When Na2MnTeO6 [R3] ((0001)-layered antiferromagnetic order) is calculated with HSE, the calculated bandgap energy is 3.95 eV.
We ran HSE on HgTl2PbBr4 [C2/m] and found that its calculated bandgap energy is 2.42 eV.
We ran HSE12 on W5Mn3 [I4/mmm] (lattice fixed to that of Fe5Mn3) (remark: doubtful: it relaxed to a cell whose proportions differ from the given one's by over 8%) and found that its calculated bandgap energy is 0.00 eV.
We ran PBE0 on InN and found that its calculated bandgap energy is 1.37 eV. Measurements on it find a band gap of 0.69 eV (wurtzite, 298 K).